Calculations on the band of the C-C stretch of CH3 bonded to C (mixed with the rock of CH3 bonded to C; the lower in wavenumber of 2 such; 4 modes per cell) at the reacting site after the step O-H* + Hf(NEt2)4 → O-Hf(NEt2)3* + HNEt2 on hydroxylated α-cristobalite SiO<sub>2</sub>(101) (single silanols, 4.9 OH/nm²) (supercell cross-section 1.6 nm²) with r2SCAN+rVV10 (remark: such values missed their lab check in r2SCAN+rVV10; the product may have lower forms) yield an intensity-weighted ⟨ν̃_harm⟩ of 915 cm-1 and a harmonic wavenumber after deuteration (H → D) of 751 cm-1.